According to PBEsol, Ni-site Sn (Sn_Ni) in vaesite (NiS2) (25% Sn-doped) has a density of states within about 0.4 eV of the Fermi level of 0.680 states/eV per atom. According to PBEsol, C substituting for N (site 1 of 2) in B4N2AsP (P1) (12.5% C) has a density of states within about 0.4 eV of the Fermi level of 0.108 states/eV per atom. According to LDA, C15 CaAl2 has a density of states within about 0.4 eV of the Fermi level of 0.498 states/eV per atom. According to AM05, Co substituting for Ni in NiSi2 (Fm-3m) (1 in 16) (remark: doubtful) has a density of states within about 0.4 eV of the Fermi level of 0.309 states/eV per atom. At the PBE level, a neutral Mo-on-W antisite (site 1 of 2) in NbW2MoS8 (P3m1) (36-atom cell) (remark: doubtful) shows a density of states within about 0.4 eV of the Fermi level of 0.185 states/eV per atom. According to PBEsol, a neutral O vacancy defect (Va_O) (site 3 of 4) in monoclinic vanadium niobium oxide (VNbO4) (P2_1) (periodic cell with 36 atoms) has a density of states within about 0.4 eV of the Fermi level of 0.463 states/eV per atom, a spin polarisation near the Fermi level of 44.57 %, a net spin moment of the cell of 13.47 μB and a largest spin moment on one atom of 1.365 μB. According to rev-vdW-DF2, Se-site Bi (Bi_Se) (site 2 of 4) in orthorhombic tantalum tungsten selenide (TaW3Se8) (Pmm2) (12.5% Bi-doped) has a density of states within about 0.4 eV of the Fermi level of 0.251 states/eV per atom. At the LDA level, a neutral H interstitial in Co (Fm-3m) (27-atom cell) shows a density of states within about 0.4 eV of the Fermi level of 1.193 states/eV per atom, a spin polarisation near the Fermi level of -43.62 %, a net spin moment of the cell of 41.87 μB and a largest spin moment on one atom of 1.643 μB. According to PW91, a neutral Ti vacancy in MgTi2O4 (I41/amd) (28-atom cell) has a density of states within about 0.4 eV of the Fermi level of 0.483 states/eV per atom. At the PBEsol level, a neutral Sn interstitial in SnSi2Ge3 (P3m1) (24-atom cell) shows a density of states within about 0.4 eV of the Fermi level of 0.278 states/eV per atom. At the r2SCAN level, In-site Pb (Pb_In) in tetragonal AlIn intermetallic (P4/mmm) (site fraction 1/16) (remark: doubtful) shows a density of states within about 0.4 eV of the Fermi level of 0.389 states/eV per atom. At the RPBE level, a neutral interstitial O atom (O_i) in rhombohedral Ti2CN (R-3m) (periodic cell with 28 atoms) shows a density of states within about 0.4 eV of the Fermi level of 0.311 states/eV per atom. At the PW91 level, monoclinic Hf4Zr2C5N (Pm) shows a density of states within about 0.4 eV of the Fermi level of 0.161 states/eV per atom. According to PBE, Ni-site Au (Au_Ni) (next to 3 Cd, 2 Ni and 6 Ti) in hexagonal TiNiCd intermetallic (P-62m) (16.7% Au-doped) has a density of states within about 0.4 eV of the Fermi level of 0.886 states/eV per atom. According to PBE, monoclinic tungsten molybdenum silicide (W3MoSi8) (P2/m) (remark: doubtful: the average over energy may be far from the value at the Fermi level itself, and can even change the other way) has a density of states within about 0.4 eV of the Fermi level of 0.125 states/eV per atom. At the PW91 level, N-site P (P_N) (next to 6 Nb) in trigonal Nb2WCN2 (P3m1) (site fraction 1/8) shows a density of states within about 0.4 eV of the Fermi level of 0.170 states/eV per atom.